Task: estimate the HSE06 hybrid DFT result for K3Ba6SbAs2O3 (space group C2/m).
Answer: average of the 12 shortest interatomic distances from the As site 3.725 Å